First-principles data

In3TeSe3 [R-3] / r2SCAN+rVV10 / formation energy: -0.50 eV per atom
Cu2FeSiSe4 [I-42m, tetragonal] / DFT (r2SCAN) / formation energy: -0.38 eV per atom
TlAsTe2 [R3m, rhombohedral] / r2SCAN+rVV10 / formation energy: -0.12 eV per atom
TiO(SO4) [Pnma, orthorhombic] / DFT (r2SCAN) / formation energy: -2.22 eV per atom; vs observed: TiO(SO4) (phase not stated): formation enthalpy = -1637 kJ/mol (298 K)